Simulation summary

DFT-r2SCAN run on orthorhombic Yb-Al-Sn compound Yb₂Al₃Sn₃ in Cmmm, orthorhombic finished: ρ = 7.42 g/cm3, energy relative to competing phases = 44 meV/atom, E_coh = 3.43 eV atom⁻¹, Fermi-level density of states = 0.53 per eV per atom
r²SCAN+rVV10 run on orthorhombic thallium lanthanum hafnium sulfide (TlLaHf₂S₆) in Pmn2₁, orthorhombic finished: ρ = 6.42 g/cm3, energy relative to competing phases = 53 meV/atom, E_coh = 5.61 eV atom⁻¹
r²SCAN+rVV10 run on Ag2TeS3 in Cmc21 finished: ρ = 5.24 g/cm3, energy relative to competing phases = 11 meV/atom, E_coh = 3.09 eV atom⁻¹
DFT-r2SCAN run on tetragonal yttrium manganese germanide (YMn₂Ge₂) in I4/mmm, tetragonal finished: ρ = 6.32 g/cm3, E_coh = 4.25 eV atom⁻¹; vs measured: density 6.63 g/cm³ (ThCr2Si2 type, powder, 293 K, from lattice constants, neutron diffraction)
DFT-r2SCAN run on SbAs in R3m finished: ρ = 6.11 g/cm3, E_coh = 2.71 eV atom⁻¹, Fermi-level density of states = 0.10 per eV per atom; vs measured: SbAs (allemontite, R-3m): density 6 g/cm³
DFT-PBE run on Cs3Cl4 in P4/mmm finished: ρ = 2.53 g/cm3, energy relative to competing phases = 24 meV/atom, E_coh = 2.85 eV atom⁻¹
DFT-r2SCAN run on triclinic iron vanadium molybdenum oxide (FeVMoO₇) in P-1, triclinic finished: ρ = 3.66 g/cm3, E_coh = 5.61 eV atom⁻¹
DFT-PBE run on Be2BC in P-3m1, no spin finished: ρ = 2.58 g/cm3, E_coh = 5.32 eV atom⁻¹, Fermi-level density of states = 0.01 per eV per atom
DFT-r2SCAN run on hcp Zn finished: ρ = 7.57 g/cm3, energy relative to competing phases = 0 meV/atom, E_coh = 1.47 eV atom⁻¹, Fermi-level density of states = 0.18 per eV per atom; vs measured: density 7130 kg/m³ (293 K), cohesive energy 1.35 eV per atom (hcp, 0 K)
r²SCAN+rVV10 run on β-Nb2C in P-31m finished: ρ = 7.84 g/cm3, E_coh = 7.67 eV atom⁻¹, Fermi-level density of states = 0.36 per eV per atom; vs measured: Nb2C (hexagonal, P63/mmc): cohesive energy 8.1 eV per atom (atomization energy from thermochemical data at 298 K); Nb2C (phase not stated): density 7.8 g/cm³
DFT-r2SCAN run on tetragonal AuNa₂BO₄ in P4₂/m, tetragonal finished: ρ = 5.72 g/cm3, energy relative to competing phases = 107 meV/atom, E_coh = 4.45 eV atom⁻¹
DFT-PBE run on Ce2TiN3 in Immm finished: ρ = 7.11 g/cm3, E_coh = 6.42 eV atom⁻¹, Fermi-level density of states = 1.09 per eV per atom